When BaCa4Co2N4 [P4/ncc] is calculated with DFT-r2SCAN, the principal component of the electric field gradient at the nitrogen site is 2.09 ×10²¹ V/m², the asymmetry parameter η of the N EFG tensor is 0.80, the absolute value of eQV_zz/h at the nitrogen nucleus is 1.03 MHz and the highest N NQR frequency is 0.981 MHz.
We ran DFT-r2SCAN on monoclinic Sr<sub>2</sub>InSn<sub>2</sub> [C2/m, No. 12] and found that its plasma frequency is 1.38 eV, its rms electron group velocity at E<sub>F</sub> is 3.03 ×10⁵ m/s, its ρλ is 86.1 ×10⁻¹⁶ Ω m², its lowest Drude plasma frequency is 1.25 eV, its Drude plasma energy (maximum over directions) is 1.45 eV and its ρλ along the most favorable axis is 79.9 ×10⁻¹⁶ Ω m².
We ran DFT-r2SCAN on tetragonal PdCuAg [I4mm, No. 107] and found that its calculated bandgap is 0.00 eV.
When triclinic CsB<sub>9</sub>H<sub>14</sub> [P-1, No. 2] is calculated with r2SCAN shifted to the HSE06 gap, the refractive index at 589 nm for light polarized at 17° to a is 1.73, the 589 nm refractive index along an indicatrix axis inclined at 20° to b is 1.80 and the refractive index n for 589 nm light polarised at 23° to the c axis is 1.83.